Calculated properties

[DD-PBE0 on HSE06 geometries] rutile SnO2, hydrogen–vacancy complex (H_i–Vac_Sn), charge -2, spin 1/2, about C1 symmetry, nucleus: Sn with 6 O at 1.94 to 2.13 Å, 2.1 Å from the atom with the most spin (remark: the isotropic part lacks core polarization): isotropic ¹¹⁹Sn hyperfine coupling a = 155 MHz, axial ¹¹⁹Sn hyperfine coupling b (A∥ = a + 2b) = 6.07 MHz